NbC in Fm-3m, in tension along [110], other stresses relaxed / r2SCAN (remark: past the first instability in r2SCAN) / strain energy at 40% tensile strain 1125.2 meV/atom / strain energy at 42.5% tensile strain 1215.2 meV/atom / strain energy at 45% tensile strain 1303.8 meV/atom
BaSnO3 in Pm-3m, cubic perovskite structure, in tension along [111], other stresses relaxed / r2SCAN (remark: past the first instability in r2SCAN) / strain energy at 12.5% tensile strain 144.5 meV/atom / strain energy at 15% tensile strain 199.7 meV/atom / strain energy at 17.5% tensile strain 261.0 meV/atom / strain energy at 20% tensile strain 327.5 meV/atom / strain energy at 22.5% tensile strain 398.1 meV/atom / strain energy at 25% tensile strain 471.8 meV/atom
W in Im-3m, ordered alloy with Re on 1 of 16 W sites, neutral W15Re supercell, space group Pm-3m, uniaxial tension along [100], transverse stresses relaxed / r2SCAN / strain energy at 13.6% tensile strain 262.8 meV/atom / strain energy at 15% tensile strain 303.3 meV/atom / strain energy at 17.5% tensile strain 370.2 meV/atom
SiC in F-43m, biaxial tension, εxx = εyy, σzz = 0, z ⊥ (100) / r2SCAN / stored elastic energy when biaxially strained by 12% 339.7 meV/atom / stored elastic energy when biaxially strained by 14% 446.4 meV/atom / stored elastic energy when biaxially strained by 16% 563.4 meV/atom / stored elastic energy when biaxially strained by 18% 689.2 meV/atom / stored elastic energy when biaxially strained by 20% 821.7 meV/atom / stored elastic energy when biaxially strained by 22% 959.0 meV/atom
GaSb in F-43m, pure shear stress on the (111) plane in the [1-10] direction / r2SCAN / elastic strain energy per atom at a shear strain of 1.4% 0.5 meV/atom / elastic strain energy per atom at a shear strain of 3.5% 3.2 meV/atom / elastic strain energy per atom at a shear strain of 7% 12.6 meV/atom / elastic strain energy per atom at a shear strain of 10.5% 27.8 meV/atom / elastic strain energy per atom at a shear strain of 14% 48.3 meV/atom / elastic strain energy per atom at a shear strain of 17.5% 73.3 meV/atom
CoAl in Pm-3m, biaxial tension, εxx = εyy, σzz = 0, z ⊥ (110) / r2SCAN (remark: run without spin, though a magnetic state lies lower at the highest stress) / stored elastic energy when biaxially strained by 12% 297.7 meV/atom / stored elastic energy when biaxially strained by 13.1% 340.9 meV/atom / stored elastic energy when biaxially strained by 14% 375.6 meV/atom / stored elastic energy when biaxially strained by 15% 413.9 meV/atom / stored elastic energy when biaxially strained by 16% 451.2 meV/atom
Ru in P63/mmc, ordered alloy with Y on 1 of 16 Ru sites, neutral Ru15Y cell of symmetry P-6m2, in tension along [0001], other stresses relaxed / r2SCAN (remark: run without spin, though a magnetic state lies lower at the highest stress) / strain energy at 1% tensile strain 1.9 meV/atom / strain energy at 2.5% tensile strain 11.2 meV/atom / strain energy at 5% tensile strain 42.2 meV/atom / strain energy at 7.5% tensile strain 87.9 meV/atom / strain energy at 10% tensile strain 142.2 meV/atom / strain energy at 12.5% tensile strain 199.6 meV/atom
ZnO in P63mc, wurtzite, uniaxial strain perpendicular to the (11-20) plane, in-plane lattice parameters fixed / r2SCAN (remark: past the first instability in r2SCAN) / strain energy at 21% tensile strain 268.4 meV/atom / strain energy at 24% tensile strain 329.5 meV/atom / strain energy at 27% tensile strain 390.2 meV/atom
LiF in Fm-3m, under uniaxial tension along [111], all other stress components relaxed / r2SCAN / strain energy at 15% tensile strain 79.0 meV/atom
CuBe in Pm-3m, under uniaxial tension along [110], all other stress components relaxed / r2SCAN (remark: past the first instability in r2SCAN) / strain energy at 7.5% tensile strain 35.0 meV/atom / strain energy at 10% tensile strain 60.7 meV/atom / strain energy at 12.5% tensile strain 92.2 meV/atom / strain energy at 15% tensile strain 128.4 meV/atom / strain energy at 17.5% tensile strain 168.5 meV/atom / strain energy at 20% tensile strain 211.3 meV/atom
SiO2 in P41212, α-cristobalite structure, shear system (011)[100], remaining stresses zero / r2SCAN / elastic strain energy per atom at a shear strain of 1.4% 0.3 meV/atom / elastic strain energy per atom at a shear strain of 3.5% 1.9 meV/atom / elastic strain energy per atom at a shear strain of 7% 7.7 meV/atom / elastic strain energy per atom at a shear strain of 10.5% 17.3 meV/atom / elastic strain energy per atom at a shear strain of 14% 30.5 meV/atom / elastic strain energy per atom at a shear strain of 17.5% 47.5 meV/atom
GaS in P63/mmc, β-GaS structure, uniaxial tensile stress along [0001] / r2SCAN+rVV10 / strain energy at 1% tensile strain 0.3 meV/atom / strain energy at 1.75% tensile strain 0.7 meV/atom / strain energy at 2.5% tensile strain 1.3 meV/atom / strain energy at 3.8% tensile strain 2.8 meV/atom